W3S5Se, two-dimensional (2D) nanosheet by PBE (remark: doubtful) → ionization potential 5.5 eV
BiTeCl, two-dimensional (2D) nanosheet by SCAN (remark: doubtful) → ionization potential 6.1 eV
Sn2S3Se, two-dimensional (2D) nanosheet, under an in-plane biaxial strain of +2% by PBEsol (remark: doubtful) → ionization potential 6.4 eV
WS2, two-dimensional (2D) nanosheet by PBE → ionization potential 5.7 eV
InGaSe2, two-dimensional (2D) nanosheet, under an in-plane biaxial strain of -0.75% by HSE06 (remark: doubtful) → ionization potential 6.5 eV
Sn2SSe, two-dimensional (2D) nanosheet, +1.6% in-plane uniaxial strain perpendicular to the shortest lattice vector by LAK → ionization potential 4.5 eV
WMoS4, two-dimensional (2D) nanosheet by HSE06@PBE → ionization potential 6.0 eV
Sn3C5, two-dimensional (2D) nanosheet by PBEsol (remark: doubtful) → ionization potential 4.2 eV
CdH2O2, sheet by LDA+U → ionization potential 4.6 eV
ZrS2, two-dimensional (2D) nanosheet by PBE → ionization potential 6.5 eV
Mo2S3Se, two-dimensional (2D) nanosheet, uniaxial Δa/a_0 = +0.75%, with a the shortest lattice vector by r²SCAN (remark: doubtful) → ionization potential 5.7 eV
WMoSe4, two-dimensional (2D) nanosheet by PBE+U → ionization potential 5.3 eV
Bi2Sb4Se6Te3, two-dimensional (2D) nanosheet, under an in-plane biaxial strain of +2.4% by PBE → ionization potential 5.7 eV
WSeTe, two-dimensional (2D) nanosheet, uniaxial Δa/a_0 = +2.25%, with a the shortest lattice vector by PBEsol (remark: doubtful) → ionization potential 5.4 eV
Ti3SnSe8, two-dimensional (2D) nanosheet, under an in-plane biaxial strain of +1% by HSEsol (remark: doubtful: the run may have ended in a false, metastable or unconverged electronic or spin state) → ionization potential 5.8 eV
NiClI, two-dimensional (2D) nanosheet, under an in-plane biaxial strain of +1.2% by LDA+U (remark: doubtful) → ionization potential 5.5 eV